{"formula": "Li4 Ni1 Zn3", "sg": "P4/mmm, tetragonal", "xc": "r2SCAN+rVV10", "volume [Å³/atom]": 13.2}
{"formula": "Ga1 In2 Se2 Te1", "sg": "P3m1, trigonal", "case": "under uniaxial strain of -0.8% in the [11-20] direction", "xc": "HISS", "calculated smallest direct gap [eV]": 1.007}
{"formula": "Ag2HgPbSTe3", "sg": "Cm", "xc": "LDA", "elastic Debye temperature [K]": 140.8}
{"formula": "Hf2 Ir1 Pd1", "sg": "I4/mmm, tetragonal", "xc": "HSE", "volume [Å³/atom]": 17.8}
{"formula": "Al1 H5 Rb2", "sg": "P4/mmm, tetragonal", "case": "at the lattice parameters of Cs2AlH5", "xc": "HSE12", "remark": "without LO-TO splitting", "highest zone-center phonon frequency [cm-1]": 1479}
{"formula": "C1 Ge1 Ti2", "sg": "R-3m, rhombohedral", "xc": "GGA-PBEsol", "phonon-limited resistivity at 300 K [μΩ cm]": 25.9, "measured": "C1 Ge1 Ti2 (MAX phase): resistivity 30 μΩ cm (300 K, residual resistivity ratio 3.2)"}
{"formula": "Cs1 H2 K4 Rb1 Te2", "sg": "I4/mmm, tetragonal", "case": "under uniaxial strain of -1.5% in the [110] direction", "xc": "r²SCAN", "mean transverse strain [%]": 0.322}
{"formula": "Hg1 Mg1 O4 Zn2", "sg": "P3m1, trigonal", "xc": "r²SCAN", "remark": "without LO-TO splitting", "highest zone-center phonon frequency [cm-1]": 597}